| formula | symmetry | case | method | result |
|---|---|---|---|---|
| La₂CaSi₂ | P4/mbm | neutral silicon vacancy, 30-atom cell, μ_i = μ_i(pure element) | r2SCAN | ΔE_f 2.49 eV |
| CuLaMgP₂ | P3m1 | - | mBEEF | m_e* 0.58 m0 |